Simulation summary

- TaNb2C2 (space group Immm): DFT-PBEsol formation energy -0.6 eV/atom
- oxygen (space group No. 136), at p = 3 GPa: rVV10 magnetic moment 1.0 μB/atom